r2SCAN run on Pb-doped Au Σ5 (310)[001] symmetric tilt grain boundary (fcc), substituting for Au 1.3 Å from the boundary plane, one solute atom per 0.54 nm² (remark: this method missed its lab check) finished: segregation energy from a substitutional site in bulk Au (negative if bound) = -0.65 eV